1. ordered Mg0.5Zn0.5Se (P-4m2), substitutional Pt impurity at the Zn site, an ordered alloy: HSE06 hybrid DFT zero phonon line (hole capture at charge -1) 1.79 eV, relaxation energy (hole capture at charge -1) 0.90 eV, mean phonon energy (hole capture at charge -1) 16 meV, lower bound on the Huang Rhys factor (hole capture at charge -1) 56.1, classical barrier to nonradiative capture (hole capture at charge -1) 0.22 eV, emission peak if radiative (hole capture at charge -1) 0.89 eV
2. B-Ta2O5, interstitial Co: HSE06 hybrid DFT (remark: a lower state may be missing; this method missed its lab check on levels) zero phonon line (hole capture at charge +1) 3.78 eV, relaxation energy (hole capture at charge +1) 1.18 eV, mean phonon energy (hole capture at charge +1) 57 meV, lower bound on the Huang Rhys factor (hole capture at charge +1) 20.6, classical barrier to nonradiative capture (hole capture at charge +1) 1.43 eV, emission peak if radiative (hole capture at charge +1) 2.60 eV